Calculated properties

cubic Si in Fd-3m, substitutional Bi on the Si site at a perfect screw dislocation, Burgers vector 1/2⟨110⟩, line along ⟨110⟩, core structure: glide set, reconstructed with a double period, one defect per 15.4 Å of line | r²SCAN (remark: this method missed its lab check) | dislocation binding energy for a Fermi level 0.21 eV above the valence band maximum, positive if attractive: 0.41 eV | dislocation binding energy for a Fermi level 0.57 eV above the valence band maximum, positive if attractive: 0.53 eV
cubic Ge in Fd-3m, Ge-site As impurity at the 90-degree Shockley partial dislocation, Burgers vector 1/6⟨112⟩, line along ⟨110⟩, glide plane (111), core structure: glide set, with the single-period reconstruction, one defect per 16.1 Å of line | dielectric-dependent r2SCAN hybrid on r2SCAN geometries (remark: the same calculation in r2SCAN missed its lab check in Si; an electronic state is unsure) | segregation energy from the bulk (charge state +1) to the dislocation core (charge state -1), Fermi level at mid-gap, sign chosen so that positive means attraction: 0.47 eV
cubic SiC in F-43m, O interstitial at the C-core 90° Shockley partial dislocation, Burgers vector 1/6⟨112⟩, line along ⟨110⟩, glide plane (111), core structure: glide set, with the double-period reconstruction, one defect per 12.3 Å of line | dielectric-dependent r2SCAN hybrid on r2SCAN geometries (remark: the same calculation in r2SCAN missed its lab check in Si; the core shifts or is rebuilt, so it depends on the defects' spacing) | segregation energy from the bulk (charge state 0) to the dislocation core (charge state +2), Fermi level at mid-gap, sign chosen so that positive means attraction: 4.67 eV
cubic InP in F-43m, P vacancy at the P-core 30° Shockley partial, Burgers vector 1/6⟨112⟩, line along ⟨110⟩, glide plane (111), core structure: glide set, with its core atoms paired along the line, one defect per 16.7 Å of line | r²SCAN (remark: this method missed its lab check in Si) | binding energy to the dislocation in charge state 0 (positive = attractive): 1.10 eV
cubic GaAs in F-43m, substitutional Al on the Ga site at the Ga-core 90° Shockley partial, Burgers vector 1/6⟨112⟩, line along ⟨110⟩, glide plane (111), core structure: glide set, with the double-period reconstruction, one defect per 16.0 Å of line | r²SCAN (remark: this method missed its lab check in Si) | dislocation binding energy for a Fermi level 0.21 eV above the valence band maximum, positive if attractive: 0.04 eV | dislocation binding energy for a Fermi level 0.82 eV above the valence band maximum, positive if attractive: 0.03 eV